formula; space group; system; theory; result
Sr₂GaNbO₆; I4/m; calculated at 300 K; DFT-r2SCAN; "frequency below which heat is carried in 100 nm grains (50%) 177 cm-1; frequency below which heat is carried in 100 nm grains (90%) 384 cm-1"
NaZnPO₄; P2₁/c; calculated at 300 K; DFT-r2SCAN; frequency below which heat is carried in 100 nm grains (90%) 138 cm-1
CaSO4; P6422; at 300 K; DFT-r2SCAN; frequency below which heat is carried in 100 nm grains (50%) 72 cm-1
Yb(OH)₂Cl; Pnma; calculated at 300 K; r2SCAN+rVV10; frequency below which heat is carried in 100 nm grains (90%) 309 cm-1
Er(OH)2Cl; P21/m; at 300 K; r2SCAN+rVV10; frequency below which heat is carried in 100 nm grains (90%) 200 cm-1
AgP₂O₆; Cmcm; calculated at 600 K; DFT-r2SCAN; "frequency below which heat is carried in 100 nm grains (50%) 138 cm-1; frequency below which heat is carried in 100 nm grains (90%) 550 cm-1"
CuRhF₆; R3̄; calculated at 300 K; DFT-r2SCAN; "frequency below which heat is carried in 100 nm grains (50%) 88 cm-1; frequency below which heat is carried in 100 nm grains (90%) 190 cm-1"
La2MgMnO6; R-3; at 300 K; r2SCAN+U; "frequency below which heat is carried in 100 nm grains (50%) 105 cm-1; frequency below which heat is carried in 100 nm grains (90%) 417 cm-1"
MgFeP₄O₁₂; C2/c; calculated at 600 K; r2SCAN+U; frequency below which heat is carried in 100 nm grains (50%) 72 cm-1
huntite CaMg₃(CO₃)₄; -; calculated at 300 K; DFT-r2SCAN; "frequency below which heat is carried in 100 nm grains (50%) 114 cm-1; frequency below which heat is carried in 100 nm grains (90%) 248 cm-1"
cubic Sm₂O₃; -; calculated at 600 K; DFT-r2SCAN; "frequency below which heat is carried in 100 nm grains (50%) 56 cm-1; frequency below which heat is carried in 100 nm grains (90%) 135 cm-1"
BaMo₂O₂(P₂O₇)₂; P2₁/c; calculated at 300 K; r2SCAN+U; frequency below which heat is carried in 100 nm grains (90%) 289 cm-1
Ba₂YBiO₆; R3̄; calculated at 300 K; DFT-r2SCAN; "frequency below which heat is carried in 100 nm grains (50%) 112 cm-1; frequency below which heat is carried in 100 nm grains (90%) 302 cm-1"
PbBAsO₅; P3₁; calculated at 300 K; DFT-r2SCAN; frequency below which heat is carried in 100 nm grains (50%) 209 cm-1
grossular (Ca₃Al₂Si₃O₁₂); -; calculated at 300 K; DFT-r2SCAN; "frequency below which heat is carried in 100 nm grains (50%) 124 cm-1; frequency below which heat is carried in 100 nm grains (90%) 283 cm-1"
Zn₄B₆O₁₃; I4̄3m; calculated at 600 K; DFT-r2SCAN; "frequency below which heat is carried in 100 nm grains (50%) 98 cm-1; frequency below which heat is carried in 100 nm grains (90%) 635 cm-1"
TiGeO₄; P2₁/c; calculated at 300 K; DFT-r2SCAN; "frequency below which heat is carried in 100 nm grains (50%) 161 cm-1; frequency below which heat is carried in 100 nm grains (90%) 336 cm-1"
NaBaP₃O₉; P2₁2₁2₁; calculated at 300 K; DFT-r2SCAN; frequency below which heat is carried in 100 nm grains (90%) 120 cm-1
RbLu(SO₄)₂; P2/c; calculated at 600 K; DFT-r2SCAN; frequency below which heat is carried in 100 nm grains (90%) 1149 cm-1
Ca3Ga2Si3O12; Ia-3d; at 300 K; DFT-r2SCAN; "frequency below which heat is carried in 100 nm grains (50%) 105 cm-1; frequency below which heat is carried in 100 nm grains (90%) 256 cm-1"
CsMn(CN)₃; Fm3̄m; calculated at 600 K; DFT-r2SCAN; frequency below which heat is carried in 100 nm grains (90%) 350 cm-1
Na₃WO₄Cl; P4/nmm; calculated at 300 K; DFT-r2SCAN; frequency below which heat is carried in 100 nm grains (90%) 319 cm-1
MgZrWO₆; P4₂nm; calculated at 300 K; DFT-r2SCAN; "frequency below which heat is carried in 100 nm grains (50%) 81 cm-1; frequency below which heat is carried in 100 nm grains (90%) 259 cm-1"
MgCN₂; P6₃/mmc; calculated at 300 K; DFT-r2SCAN; "frequency below which heat is carried in 100 nm grains (50%) 177 cm-1; frequency below which heat is carried in 100 nm grains (90%) 292 cm-1"
Ti(SO3)2; P21/c; at 300 K; r2SCAN+U; frequency below which heat is carried in 100 nm grains (50%) 93 cm-1
Ba₃Ta₆Si₄O₂₆; P6̄2m; calculated at 300 K; DFT-r2SCAN; "frequency below which heat is carried in 100 nm grains (50%) 71 cm-1; frequency below which heat is carried in 100 nm grains (90%) 358 cm-1"
CaMnTi(PO₄)₃; Cc; calculated at 300 K; r2SCAN+U; "frequency below which heat is carried in 100 nm grains (50%) 82 cm-1; frequency below which heat is carried in 100 nm grains (90%) 317 cm-1"
LaP₅O₁₄; P2₁/c; calculated at 300 K; DFT-r2SCAN; frequency below which heat is carried in 100 nm grains (50%) 75 cm-1
KZr2(PO4)3; R-3c; at 300 K; DFT-r2SCAN; frequency below which heat is carried in 100 nm grains (90%) 315 cm-1
CuMgP4O12; C2/c; at 300 K; DFT-r2SCAN; frequency below which heat is carried in 100 nm grains (90%) 272 cm-1
KBeP₃O₉; P2₁2₁2₁; calculated at 300 K; DFT-r2SCAN; frequency below which heat is carried in 100 nm grains (50%) 81 cm-1
Gd₃Sc₅O₁₂; Ia3̄d; calculated at 300 K; DFT-r2SCAN; "frequency below which heat is carried in 100 nm grains (50%) 46 cm-1; frequency below which heat is carried in 100 nm grains (90%) 271 cm-1"